the Mg-Pt compound Mg8Pt (I4/mmm) was studied in r2SCAN, where its volume per atom equals 20.2 Å³ per atom.